DD-r²SCANH predicts that ZrGeO4 in C2/m (on the lattice of TiGeO4) has a calculated electronic band gap of 6.53 eV.
r²SCAN predicts that BaSr3Ni4Si4 in I4mm (+0.75% biaxial strain in the (100) plane) (remark: without LO-TO splitting) has a highest-frequency Γ mode without LO–TO splitting of 357 cm-1.
rVV10 predicts that trigonal PtZr3SSe7 in P3m1 has a lowest q = 0 optical phonon frequency ν_opt (minus sign if imaginary) of 17.41 cm-1.
GGA-PBEsol predicts that rhombohedral RaSrBr4 in R-3m has an E_f of -2.31 eV atom⁻¹.
HSE06 gives cubic Y3SiC in Pm-3m a calculated electronic band gap of 0.00 eV.
HISS predicts that orthorhombic FeRuIr6 in Cmmm (remark: not the ground state; doubtful) has a Γ-point frequency of the computational cell's topmost phonon branch of 237.9 cm-1.
GGA-PBEsol predicts that FrCs2I3Cl6 in C2/m has a mean atomic volume of 34.8 Å³ per atom.
GGA-PBEsol predicts that tetragonal Rb2HfCl4Br2 in I4/m has a lowest q = 0 optical phonon frequency ν_opt (minus sign if imaginary) of 31.27 cm-1, an average high-frequency dielectric constant of 3.100, a long-wavelength refractive index n∞ averaged over polarisation directions of 1.761 and a birefringence Δn (ne − no) of 0.047.
GAM gives Pb3SnSeTe3 in P4/mmm (+3% biaxial strain in the (001) plane) a lowest q = 0 optical phonon frequency ν_opt (minus sign if imaginary) of -81.34 cm-1.
GGA-PBEsol predicts that tetragonal BaAgAl6 in P4/mmm has an electrical resistivity at 300 K of 18.1 uOhm cm.
r²SCAN predicts that Pb4Cd2S3Se3 in C2/m (+2.25% uniaxial strain along [010]) has a lowest q = 0 optical phonon frequency ν_opt (minus sign if imaginary) of -35.38 cm-1.
r²SCAN predicts that MgHg2Zn3S6 in P3m1 (at 1.5 GPa) (remark: without LO-TO splitting) has a highest-frequency Γ mode without LO–TO splitting of 400 cm-1.
GGA-PBEsol gives tetragonal Zr3Sc3Ru2Pt4 in I4/mmm a lowest q = 0 optical phonon frequency ν_opt (minus sign if imaginary) of 25.26 cm-1.
GGA-PBEsol gives tetragonal NbTiC2 in P4/mmm (using the ZrTiC2 cell parameters) an electrical resistivity at 300 K of 24.7 uOhm cm.
PET-OMAD-S (machine-learned potential) predicts that Ga2SbTe4 in I4/m has a mean atomic volume of 29.8 Å³ per atom.
GGA-PBEsol gives rhombohedral In3GaPSb3 in R3m (at 0.5 GPa) a mean atomic volume of 30.4 Å³ per atom.